Calculated properties

crystal	symmetry	case	functional	result
Sr3Mg2O5	Immm	-	HSE06	calculated VBM–CBM gap 2.70 eV
MgMnTe2	P-4m2	gap: HSE06, wavelength: 589, thickness: 200	r2SCAN with independent particles and HSE06's gap	polarization anisotropy of the absorption onset 0.11 eV; α(589 nm) 0.00 per μm; maximum theoretical power conversion efficiency (PCE) of a solar absorber layer 200 nm thick 2.0 %; high-frequency dielectric constant ε_∞ in the independent-particle approximation 5.53; V-number 10.3